Compound & Symmetry & System & Method & Result \\
\hline
beta-selenium dioxide & - & (001) biaxial strain, ε = -0.8% & HSE06+D3(BJ) & computed smallest direct gap 5.613 eV; energy relative to the unstrained cell 0.574 meV/atom; mean in-plane stress, positive in tension -0.823 GPa \\
InAl4P3Bi2 & R3m, rhombohedral & - & AK13 & computed smallest direct gap 0.701 eV \\